(021) AgSi15C16 surface (Cm) / DFT (r2SCAN) / surface energy σ 2.47 J m-2
Fe7Al12 (P-1) / DFT (r2SCAN) / ρ_calc 4.61 g/cm^3 / energy above the lowest-energy combination of other phases 26 meV per atom / cohesive energy (E_coh) 4.22 eV atom⁻¹ / D(EF) 0.38 per eV per atom